Computed values

According to DFT-r2SCAN, tetragonal CoCu5 in P4/mmm (+1.5% uniaxial strain along [001]) has a strain averaged over the two transverse directions of -0.535 %.